Within PBE+D3(BJ), ReWS4 (P-6m2) is found to have a density of 8.025 g/cm³, a mean distance to the nearest neighbour of 2.402 Å, a lattice constant a of 3.153 Å, a lattice constant c of 11.98 Å and a mean distance from the Re site to its 6 nearest neighbours of 2.395 Å.